First-principles data

At the GFN1-xTB (tight binding) level, monoclinic Al$_4$PAs$_3$ (space group #8) shows a volume per atom of 21.5 Å³/atom.